WMo3S8 (Cmcm); LDA (remark: doubtful: it includes the strain energy of another functional's geometry); formation energy from the elements: -1.08 eV/atom
Pb2HfTiO6 (Amm2); r²SCAN; formation energy from the elements: -2.64 eV/atom
TiMo3 (Cmmm); SevenNet-l3i5 (machine-learned potential); formation energy from the elements: -0.08 eV/atom
Li4Ti2PbSiO10 (P-4m2); SevenNet-l3i5 (machine-learned potential); formation energy from the elements: -2.30 eV/atom
CdHgZnTe3 (Imm2); GGA-PBEsol; formation energy from the elements: -0.29 eV/atom
LaIrGe (I41md); vdW-DF-cx; formation energy from the elements: -0.76 eV/atom
AuCu3-type ScGa3; GGA-PBEsol; formation energy from the elements: -0.56 eV/atom
Sr2AuC (Cmcm); LDA; formation energy from the elements: 0.17 eV/atom